Calculated properties

We ran r²SCAN on Er1 Pt1 Si1 in Pnma, #62 and found that its ε2^inter(0.5 eV) is 36, its ε2^inter(0.75 eV) is 24, its ε2^inter(1 eV) is 18, its ε2^inter(1.25 eV) is 16, its ε2^inter(1.5 eV) is 20 and its ε2^inter(2 eV) is 14.